Calculated properties

crystal, case, method, remark, defect level (+1/0) above EV of a-In3GaZn2O8 [eV]
vacant O site near the boundary between non-crystalline Al2O3 and non-crystalline In3GaZn2O8, "d = 2.0 Å from interface 1 into a-Al2O3, first shell 2 Al / 1 In", HISS, one site in one model; a metastable level in HSE06; includes a wider rearrangement of the stack; not converged with the cell's size; the same calculation in HSE06 missed its lab check, 2.77
"near-interfacial V_O defect with one N atom added, a-HfO2 on a-In3GaZn2O8", "in the amorphous In3GaZn2O8, 6.4 Å away from interface 1", r²SCAN, one site in one model; a metastable level in HSE06; the glass itself may hold the carrier; includes a wider rearrangement of the stack; the same calculation in HSE06 missed its lab check, 0.34